First-principles data

At the r2SCAN+rVV10 level, the reaction [C2H5O]* + MoF6 → F* + [C2H5O]MoF5 at a full inhibitor layer of ethanol (bound by EtOH + OH* → C2H5O* + H2O; 3.4 per nm²), less one molecule per cell, on a-SiO2 (4.1 OH/nm²) (surface cell area 1.45 nm²) (remark: one patch of a glass that a learned potential made; the slab has a lower form) shows a partial charge of the reacting Si atom at the transition state from Bader analysis of 3.35 e, a partial charge of the reacting O atom at the transition state from Bader analysis of -1.23 e, a partial charge of the reacting Mo atom at the transition state from Bader analysis of 3.16 e and a partial charge of the reacting F atom at the transition state from Bader analysis of -0.73 e.